Simulation summary

At the DFT (r2SCAN) level, monoclinic Ag2AuGaF6 (No. 12) shows a bulk modulus of 56 GPa.

At the DFT (r2SCAN) level, tetragonal BaPd2Ga2 (No. 139) shows a number of electrons in occupied 4p states per Ga atom of 2.2 and a mean energy of the filled gallium 4p states measured from the Fermi level of -2.44 eV.

According to r2SCAN+U, orthorhombic KBaFeO3 (No. 64) has a K-site Vzz of 1.15 ×10²¹ V/m², a η of the EFG at K of 0.33, a K quadrupolar coupling constant CQ (absolute value) of 1.67 MHz, a highest-frequency K NQR line of 0.852 MHz, a Ba-site Vzz of 7.35 ×10²¹ V/m² and a η of the EFG at Ba of 0.81.

According to DFT (r2SCAN), rhombohedral ThTiPt4Al2 (No. 166) has an optical absorption per unit volume of a small spherical particle in water between 400 and 700 nm of 17 μm²/μm³ and an optical absorption per unit volume of a small spherical particle in water between 700 and 1350 nm of 4.3 μm²/μm³.